Calculated properties

* TaTiMoAl8Ni in #156: HSE06 (remark: doubtful: it includes the strain energy of another functional's geometry) enthalpy of mixing ΔH_mix from the P3m1 end members Ta2MoAl8Ni and Ti2MoAl8Ni -11.64 meV per atom